When an H atom (neighbours Zn at 1.66 Å (which has 3 O), In at 1.86 Å (5 O), Zn at 2.08 Å (3 O); nearest O at 2.43 and 2.50 Å) at an O vacancy holding two H (charge 0; as two H on metals; the missing O was bonded to 4 Zn; nearest metals Zn at 1.9 Å, Zn at 1.9 Å, Zn at 1.9 Å, Zn at 2.2 Å and Ga at 3.5 Å) in amorphous oxide with a metal composition of In:Ga:Zn = 5:1:6 is calculated with r²SCAN (remark: such values missed their lab check, which had only other elements; a learned potential made the glass), the nuclear quadrupole coupling constant C_Q of ²H is 0.073 MHz and the EFG asymmetry parameter η is 0.24.
When RhCl(CO)2 on Al/Rh-terminated RhAl(110) in the presence of preadsorbed chlorine (5.9 × 10¹⁴ atoms/cm²) (simulation cell of 1.01 nm² in the surface plane) is calculated with rev-vdW-DF2 (remark: this method missed its lab check on clean surfaces; an adsorbed state may be short-lived; it may split as it lands), the ΔE_ads relative to the clean surface (positive = weaker adsorption) is 1.23 eV.